Computed values

As vacancy in the interfacial region of pseudomorphic In0.5Ga0.5P on GaAs(001), 7.7 Å from the interface 1 plane, in GaAs, coordinated to 4 Ga
functional: TASK
remark: one site in one model; one charge is only metastable; the same calculation in HSE06 missed its lab check
transition level above valence band of GaAs (+3/+2): -0.07 eV
transition level above valence band of GaAs (+3/+1): -0.25 eV
transition level above valence band of GaAs (+2/+1): -0.42 eV